Calculated properties

Within DFT (r2SCAN), ZrS2 (Pca21) (+1.5% uniaxial strain along [100], other dimensions held) is found to have a reciprocal of the direction-averaged inverse hole effective mass of 0.408 m₀, an E(ε) − E(0) of 2.675 meV atom⁻¹ and a uniaxial stress (tension positive) of 2.793 GPa.